{"formula": "one Fe atom on free-standing 1L 1H-MoS2 with a 21.8°-misoriented 5-7 tilt boundary with S-S bonds", "xc": "HSE06+rVV10 on r2SCAN+rVV10 geometries", "remark": "not checked against measurements; leaving the opening costs more", "through-sheet diffusion barrier from the deepest site [eV]": 0.93}
{"formula": "aqueous cleavage of the Si-O bond of Si(CH3)2-O in the ring Si(CH3)2O(SiH2O)2 (a cluster model of a low-k organosilicate) by water (helped by H3PO4)", "case": "direct reaction in 1 M etchant without forming an adduct, 3 extra explicit solvent waters", "xc": "LC-ωPBE-D3(BJ)/SMD//B3LYP-D4", "remark": "this method missed its lab check", "free energy of activation ΔG_act (25 °C, max. rise from reactants or any prior minimum) [kJ mol⁻¹]": 90.1, "per-bond log10 TST rate (rate in s⁻¹) for 1 M etchant at T = 25 °C": -3.0}
{"formula": "fcc Ir Σ3(112)[1-10] symmetric tilt GB with P solute", "case": "interstitial solute, N/A = 1.38 nm⁻²", "xc": "r2SCAN", "shortest P-Ir contact [Å]": 2.20, "phosphorus solute charge by Bader partitioning [e]": 0.42, "change in grain boundary normal expansion with respect to the clean boundary [Å]": 0.13}
{"formula": "a free-standing (110) film of 8 cation layers cut from monoclinic (P21/c) HfO2", "case": "with 4 H2O taken up on each face per 38 Å² cell", "xc": "r2SCAN+rVV10", "remark": "not checked against measurements", "average Bader charge on the cations of cation plane 1, counting inwards from the surface (mean of the two sides) [e]": 2.67, "average Bader charge on the cations of cation plane 2, counting inwards from the surface (mean of the two sides) [e]": 2.66, "average Bader charge on the cations of cation plane 3, counting inwards from the surface (mean of the two sides) [e]": 2.66, "average Bader charge on the cations of cation plane 4, counting inwards from the surface (mean of the two sides) [e]": 2.66}
{"formula": "the reaction H2* → 2 H* on W(110)", "xc": "harmonic transition-state theory on RPBE//rev-vdW-DF2", "log10 of the forward rate constant in s⁻¹ at 200 °C": 13.0, "log10 of the forward rate constant in s⁻¹ at 300 °C": 13.0, "log10 of the forward rate constant in s⁻¹ at 400 °C": 13.0, "log10 of the reverse reaction rate per site in s⁻¹ at unit coverages and 300 °C": 4.7, "log10 of the reaction probability per gas-surface collision at 300 °C": -0.1}
{"formula": "HfSiO4", "sg": "I41/amd", "case": "vacancy of O next to interstitial H, charge -2, spin 1/2, about C1 symmetry, nucleus: Hf with 1 H at 1.86 Å and 6 O at 2.20 to 2.64 Å, with the most spin", "xc": "HSE06", "remark": "hardly checked against measurements for such a metal; the orbital term is left out, and may be large; the isotropic part lacks core polarization", "A_iso(¹⁷⁷Hf) [MHz]": -41.5, "¹⁷⁷Hf anisotropic hyperfine parameter b (A∥ = a + 2b) [MHz]": -9.26}
{"formula": "reaction Mo(CO)6(g) + e⁻ → Mo(CO)5⁺(g) + CO(g) + 2e⁻", "xc": "PBE0-D3(BJ)//ωB97X-D3(BJ)", "remark": "not checked against measurements", "0 K thermochemical limit for the reaction [eV]": 10.04}
{"formula": "gas-phase dissociation TaMeCl2 → TaCl2 + CH3", "xc": "PBE0-D3(BJ)//ωB97X-D3(BJ)", "remark": "not checked against measurements; a ground state's spin is unsure", "dissociation energy at 0 K [eV]": 3.00}
{"formula": "first intermediate in the aqueous cleavage of the Si-N bond of Si(NH2)3-NHSiH3 (a cluster model of silicon nitride) by water", "case": "3 further explicit waters, in pure water, associative path; at this point: adduct", "xc": "B3LYP-D4/C-PCM", "Si–N(leaving group) distance [Å]": 1.746, "interatomic distance between Si and O in the new bond [Å]": 1.755, "angle θ between the newly formed bond and the bond to the leaving group (LG) [deg]": 95}
{"formula": "fcc Cu Σ3(112)[1-10] symmetric tilt GB with Ru solute", "case": "substitutional at Cu site, 1.6 solute atoms/nm²", "xc": "r2SCAN + Landauer transport", "remark": "this method missed its lab check on pure metals' clean boundaries; may not be converged", "ΔRA relative to the clean boundary [fΩ m²]": 0.211, "areal resistance [fΩ m²]": 0.316, "average electron reflection coefficient [%]": 26.3, "Landauer conductance per unit area [×10¹⁵ S/m²]": 0.8306}
{"formula": "an O vacancy holding one H in amorphous In-Ga-Zn oxide (In:Ga:Zn = 1:4:1)", "case": "charge -1, with H bonded to Zn at 1.79 Å, In at 1.90 Å, and 2.48 Å from the nearest O", "xc": "r2SCAN", "remark": "a learned potential made the glass; this method's wavenumbers just missed their lab check", "highest H vibrational frequency in the harmonic approximation [cm⁻¹]": 1266, "Bader charge of H [e]": -0.47}
{"formula": "InAs (F-43m) at a substitutional Be doping level of 5.6×10²⁰ cm⁻³ (In-site dopant fraction x = 3.12%)", "case": "neutral dopants in a periodic supercell, lattice constants fixed at the undoped r2SCAN+rVV10 values, without SOC", "xc": "r2SCAN", "remark": "the same calculation in HSE06 missed its lab check", "Burstein–Moss shift ΔE_BM (undoped host, rigid bands, same hole concentration) [eV]": 0.396, "optical effective mass m*_opt (undoped host, rigid bands, same hole concentration) [m_0]": 0.473, "rigid-band unscreened plasma energy of the pristine host at equal hole density [eV]": 1.27}